DFT results

Nb3Ni2Si (210) surface (Fd-3m), no spin / r2SCAN / specific surface energy: 2.7 J/m2
SrZn4Ge3 (112) surface (P4/mmm) / r2SCAN / specific surface energy: 0.8 J/m2
Co5Ru11 (P4/mmm), (210) surface / r2SCAN (remark: perhaps lowered by a distortion) / specific surface energy: 2.5 J/m2
Ag16Al15BSe8S24 (112) surface (P1) / r2SCAN / specific surface energy: 0.5 J/m2
Sc3TiNi4 (P4/mmm), (103) surface, no spin / r2SCAN / specific surface energy: 1.6 J/m2
CrB-type ScSi (111) surface (Cmcm) / r2SCAN+rVV10 / specific surface energy: 1.5 J/m2
La2Rh3Ga (01-12) surface (R-3m) / r2SCAN / specific surface energy: 1.2 J/m2
Zr6N (11-21) surface (P-31m) / r2SCAN / specific surface energy: 1.8 J/m2